HSE06 ΔSCF on r2SCAN geometries gives a Zn atom (neighbours O at 1.99, 2.03, 2.03 and 2.06 Å; nearest metal Zn at 2.78 Å; 2.34 Å from the defect) at interstitial H (charge +1; as a hydroxyl; nearest metals Zn at 2.3 Å, Zn at 2.4 Å, Zn at 2.5 Å, Zn at 2.8 Å and In at 3.3 Å) in amorphous In-Zn oxide (In:Zn = 1:3) (remark: not checked against measurements; a learned potential made the glass; includes a lasting rearrangement of the glass; without the cell's charged background, about 0.2 eV higher per unit of positive charge) a core-level Zn 2p binding-energy shift (relative to its element's mean in the defect-free film) of 0.33 eV. LAK ΔSCF on r2SCAN geometries predicts that a Zn atom (with a share of the trapped electrons; neighbours O at 1.89 and 1.95 Å; nearest metal Zn at 2.56 Å; 1.77 Å from the defect) at an O vacancy with one H 3.7 Å away (charge -1; as H on metal; the missing O was bonded to 1 In and 2 Zn; the metals nearest to the vacant site are In at 1.7 Å, Zn at 1.8 Å, Zn at 1.9 Å, Zn at 2.5 Å and Zn at 3.2 Å) in InGaZnO4 (amorphous, low density, 5.24 g/cm³) (remark: not checked against measurements; a learned potential made the glass; metals trap two of the electrons, and in HSE06 such forms are almost never as stable as charge +1; without the cell's charged background, about 0.2 eV higher per unit of positive charge) has a core-level Zn 2p binding-energy shift (relative to its element's mean in the defect-free film) of 0.11 eV. HSE06 ΔSCF on r2SCAN geometries predicts that a Zn atom (neighbours O at 1.99, 2.01 and 2.07 Å; H at 1.66 Å; nearest metal Zn at 2.88 Å; 1.66 Å from the defect) at interstitial H (charge -1; as H on metal; nearest metals Zn at 1.7 Å, Zn at 1.7 Å, Zn at 2.6 Å, Zn at 2.7 Å and Zn at 3.0 Å) in amorphous mixed oxide of indium, gallium and zinc in the atomic proportions 2:1:3 (remark: not checked against measurements; a learned potential made the glass; usually not the lowest form at this charge; includes a lasting rearrangement of the glass; without the cell's charged background, about 0.2 eV higher per unit of positive charge) has a core-level Zn 2p binding-energy shift (relative to its element's mean in the defect-free film) of 0.15 eV.